First-principles data

Formula & Space group & Case & Method & Result & measured \\
\hline
trigonal ordered AlAs₀.₅P₀.₅ & #156 & -1.5% biaxial strain in the (10-10) plane & GLLB-SC & theoretical E_gap 2.67 eV & - \\
tetragonal GeSi₅ & #119 & -2.25% biaxial strain in the (001) plane, other dimensions held & SevenNet-0 (machine-learned potential) & E_strain 14.00 meV/atom; ⟨σ∥⟩ (tension positive) -4.945 GPa & - \\
orthorhombic GaB₃N₃Sb & #25 & - & PBE+D3(BJ) & ρ 4.261 g/cm³; average nearest-neighbour interatomic distance 1.592 Å; lattice parameter a 2.860 Å; b 6.709 Å; cell parameter along the c axis 5.400 Å; Sb-site bond length averaged over the 3 nearest neighbours 2.028 Å & - \\
Ti2Pt3Se10 & P-3m1 & -0.5% biaxial strain in the (11-20) plane & PBE+D3(BJ) & E_strain 0.406 meV/atom; ⟨σ∥⟩ (tension positive) -0.562 GPa & - \\
tetragonal Cu₂HgTiTe₄ & #121 & - & PET-MAD-S 1.6 (machine-learned potential) & atomic volume 29.0 Å³ per atom & - \\
wurtzite MgO & #186 & +3% biaxial strain in the (11-20) plane & DFT-PBEsol & lattice parameter a 3.354 Å; cell parameter along the c axis 5.166 Å; ρ 2.740 g/cm³; average nearest-neighbour interatomic distance 1.990 Å; shortest bond length from O to its first coordination sphere 1.990 Å; largest O–ligand distance in the first coordination shell 2.010 Å & unstrained MgO (periclase, Fm-3m): density = 3.58 g/cm³ (298 K) \\
monoclinic ZnSiO₃ & #8 & +2% biaxial strain in the (001) plane & DFT-PBEsol & E_strain 6.507 meV/atom; ⟨σ∥⟩ (tension positive) 5.378 GPa & - \\
orthorhombic Ta₃WSi₈ & #71 & - & DFT-PBE & density of states within about 0.4 eV of the Fermi energy 0.251 states/eV per atom & - \\
SnSi3C4 & P-43m & -0.8% uniaxial strain along [111] & MACE-MPA-0 (machine-learned potential) & atomic volume 11.7 Å³ per atom & - \\
cubic Li₂Ca & #227 & - & DFT-r2SCAN & density of states within about 0.2 eV of the Fermi energy 0.713 states/eV per atom; modulus of rigidity (Hill average) 7.56 GPa; E_VRH 19.59 GPa; single-crystal elastic constant C11 24.58 GPa; single-crystal elastic constant C12 11.69 GPa; single-crystal elastic constant C44 8.41 GPa & - \\
monoclinic ordered Hf₀.₂₅Zr₀.₂₅Ti₀.₅Si & #6 & +1.5% biaxial strain in the (010) plane & DFT-PBEsol & atomic volume 16.2 Å³ per atom & - \\
tetragonal HoCo₄Pb₆ & #121 & - & DFT-PBE & atomic volume 21.3 Å³ per atom & - \\